Q: What does r²SCAN give for ZrNb2C3 (P-3m1, trigonal)?
A: The E_f is -0.76 eV atom⁻¹.

Q: What does r²SCAN give for ReB2-type ruthenium diboride (P63/mmc, hexagonal)?
A: The E_f is -0.30 eV atom⁻¹.

Q: What does r2SCAN+rVV10 give for BaPdSc4O4(OH)8 (P-1, triclinic)?
A: The E_f is -2.27 eV atom⁻¹.

Q: What does r2SCAN+rVV10 give for molybdenum tetrasulfide (P2/m, monoclinic)?
A: The E_f is -0.45 eV atom⁻¹.

Task: estimate the HSE06 result for Ca2SnTeO7 (Imma, orthorhombic).
Answer: E_f -2.08 eV atom⁻¹

Task: estimate the r²SCAN result for HfTaCP (R3m, rhombohedral).
Answer: E_f -1.08 eV atom⁻¹

Task: estimate the r²SCAN result for Cs2Ge11 (Ama2) (no spin).
Answer: E_f -0.10 eV atom⁻¹

Q: What does r²SCAN give for Ra8Hg4Sn3Bi (Pmm2, orthorhombic)?
A: The E_f is -0.63 eV atom⁻¹.

Task: estimate the HSE06 result for orthorhombic CaHfO3 (Pnma).
Answer: E_f -3.46 eV atom⁻¹
Experiment gives CaHfO3 (Pnma) a formation enthalpy of -433 kcal/mol (298 K).

Task: estimate the r2SCAN+rVV10 result for Y4N3Br (P3m1).
Answer: E_f -1.84 eV atom⁻¹

Task: estimate the r²SCAN result for sodium phosphide (Fm-3m, cubic).
Answer: E_f -0.41 eV atom⁻¹
In experiments on Na3P (Na3As type, P63/mmc), the formation enthalpy is -32 kcal/mol.

Task: estimate the r²SCAN result for La4MgRu (F-43m).
Answer: E_f -0.24 eV atom⁻¹

Task: estimate the r²SCAN result for Ge3Sb4Se9S3 (R3c, rhombohedral).
Answer: E_f -0.26 eV atom⁻¹

Task: estimate the HSE06 result for K2V3O8 (P21212).
Answer: E_f -2.47 eV atom⁻¹

Task: estimate the r²SCAN result for Ba3AgBi4O12 (Im-3m, cubic).
Answer: E_f -1.63 eV atom⁻¹

Q: What does HSE06 give for Al4Rh2O9 (P63/mcm, hexagonal)?
A: The E_f is -2.38 eV atom⁻¹.